[PBE0] rhombohedral O₉Sc₄Y₂ in No. 146, N-on-O substitution (N_{O}) (site 3 of 5), with 5.56% nitrogen: computed HOMO-LUMO gap = 3.462 eV, total magnetic moment per cell = 1 Bohr magnetons, largest local spin magnetic moment μ_spin = 0.665 Bohr magnetons
[PET-OMAD-S+D3(BJ) (machine-learned potential)] WMo2S3Se3 in Cm, sheet, 2 layers: energy of cleavage = 0.89 J/m^2
[PBE] tetragonal platinum dialuminide (100) surface in No. 140, 6.1 Å thick layer (remark: doubtful): DOS within ~0.2 eV of EF = 0.486 states/eV per atom
[SCAN] monoclinic Hg₂Mg₂Te₅Zn in No. 8: computed maximum bandgap in the neighbourhood of the Fermi energy = 0.867 eV, computed HOMO-LUMO gap = 0.867 eV
[PBE] hexagonal Li3P in P63/mmc, (10-10) surface, 10.9 Å film (remark: doubtful: it includes the strain energy of another functional's geometry): surface energy per unit area = 1.46 J/m^2
[PBEsol] InAlPAs in R3m, (11-20) surface, 6.2 Å film (remark: doubtful: it includes the strain energy of another functional's geometry): surface energy per unit area = 0.71 J/m^2
[PET-OMAD-S+D3(BJ) (machine-learned potential)] orthorhombic diantimony trisulfide in No. 62, atomically thin sheet, 2 ML: energy of cleavage = 0.86 J/m^2
[PBE] TaMo3N4 in P-3m1: DOS within ~0.4 eV of EF = 0.391 states/eV per atom
[SevenNet-l3i5 (machine-learned potential)] orthorhombic strontium magnesium tetrafluoride (010) surface in No. 36, 14.7 Å thick layer: surface energy per unit area = 0.39 J/m^2
[RPBE] L10 NiFe in P4/mmm, (110) surface, 3.5 Å film: E_vac − EF = 4.06 eV
[HSE03] Cd2HgS2Te in P3m1, (11-20) surface, 6.4 Å film: CBM depth below vacuum = 3.89 eV
[PBEsol] orthorhombic LaMnSi₂ (001) surface in No. 63, 8.0 Å thick layer: computed energy gap = 0.00 eV
[PBE] rhombohedral Cd₂Se₂Te₃Zn₃ in No. 160: Hill shear modulus = 18.24 GPa, E_Hill = 47.96 GPa, c11 = 70.00 GPa, c12 = 29.81 GPa, c13 = 26.77 GPa
[PBEsol] rhombohedral BiNi₂SbY₂ in No. 160: E_form = -0.84 eV/atom
[PBEsol] tetragonal InN₃Y₂ in No. 139, neutral missing N atom (v_{N}) (next to 4 In and 2 Y), supercell of 30 atoms: average displacement of first-nearest-neighbor atoms away from the defect site = 0.021 Å, largest displacement of a host atom = 0.130 Å
[LDA] tetragonal Al₂FeMn (110) surface in No. 123, 8.1 Å thick layer (remark: doubtful: it includes the strain energy of another functional's geometry): surface energy per unit area = 2.48 J/m^2
[PBEsol] trigonal CdHgS₄Zn₂ in No. 156, Al-on-Zn substitution (Al_{Zn}) (site 2 of 2), site fraction 1/8: substitutional energy = 0.40 eV
[PBEsol] PdNi4 in C2/m, (100) surface, 3.6 Å film: E_vac − EF = 4.94 eV
[optB88-vdW] Ge2SbGaTe5 in P3m1: DOS within ~0.4 eV of EF = 0.325 states/eV per atom
[PBE+D3(BJ)] Ge3N4 in P31c, neutral N vacancy (site 2 of 4), 28-atom cell, N-rich (remark: doubtful: it includes the strain energy of another functional's geometry): E_f = 2.75 eV
[PBE] tetragonal ordered CoGa₀.₅Al₀.₅ (110) surface in No. 123, 8.1 Å thick layer: E_vac − EF = 4.85 eV
[PET-OMat-S+D3(BJ) (machine-learned potential)] hexagonal gallium monosulfide in No. 186, atomically thin sheet, 2 ML: energy of cleavage = 0.30 J/m^2
[rVV10] tetragonal ordered Sn₀.₅Ge₀.₅O in No. 129, neutral missing Ge atom (v_{Ge}), 32-atom supercell, referenced to the pure elements: E_f = 1.65 eV
[rev-vdW-DF2] trigonal GST147: computed HOMO-LUMO gap = 0.074 eV